First-principles data

An Al atom (in C4H9AlO; bonded to O and C, and to 2 O of the surface) of the adsorbed product of the step O-AlMe(OiPr)* + H → O-Al(OiPr)(CH2)* + H2 (earlier: AlMe2(OiPr) monomer binds at O-H and loses Me as CH4) on α-cristobalite SiO2(101) with 4.9 single silanols per nm² (coverage 0.61 per nm²) was studied in PBEsol ΔSCF on r²SCAN+rVV10 geometries (remark: not checked against measurements; the product may have lower forms), where its Al 2p3/2 CLS (ref. Al bonded to O and 2 C in gas-phase DMAI) equals 0.06 eV.

Within HSE06 ΔSCF on r²SCAN+rVV10 geometries, a surface Al atom (bonded to F and 3 O; 1.6 Å below the adsorbate-free surface's top heavy atom) beside intact adsorbed HF on amorphous Al2O3 bearing 7.2 fluorine atoms per square nanometer (coverage 0.90 per nm²) (remark: its lab check passed, but had no case like this; one small patch, and a learned potential made the glass; the surface is metastable, as it has a lower form; at best metastable, as a reacted form is lower; a bond of the surface opens) is found to have an Al 2p3/2 chemical shift referenced to the substrate's own Al 2p3/2 line of -0.13 eV.

A surface Al atom (bonded to 6 Ni and 4 Al, and to Cl of the adsorbate; level with the adsorbate-free surface's top heavy atom; one of 2 alike) beside reacted SiH3Cl (split into SiH3 (on Ni) and Cl (on Al and Ni)) on NiAl(110) (clean surface) (coverage 1.08 per nm²) was studied in RPBE ΔSCF on r²SCAN+rVV10 geometries (remark: its lab check passed, but had no case like this; other products may be lower), where its Al 2p3/2 chemical shift referenced to the substrate's own Al 2p3/2 line equals 0.30 eV.

Within RPBE ΔSCF on r²SCAN+rVV10 geometries, a surface Al atom (bonded to 6 Ru and 4 Al, and to 2 Co of the adsorbate; 0.1 Å below the adsorbate-free surface's top heavy atom) beside reacted dicobalt hexacarbonyl tert-butylacetylene (split into C10H9Co2O4 (on Al and Ru), 2 × CO (on Ru) and H (on Ru)) on bare RuAl(110) (coverage 1.00 per nm²) (remark: its lab check passed, but had no case like this; other products may be lower) is found to have an Al 2p3/2 chemical shift referenced to the substrate's own Al 2p3/2 line of 0.39 eV.

A surface Al atom (bonded to 3 N, and to Cl of the adsorbate; level with the adsorbate-free surface's top heavy atom) beside intact adsorbed MoO2Cl2 on AlN(10-10) (clean surface) (coverage 1.08 per nm²) was studied in PBEsol ΔSCF on r²SCAN+rVV10 geometries (remark: its lab check passed, but had no case like this; partly dissociated, with a bond stretched by over 18%; at best metastable, as a reacted form is lower), where its Al 2p3/2 chemical shift referenced to the substrate's own Al 2p3/2 line equals 1.18 eV.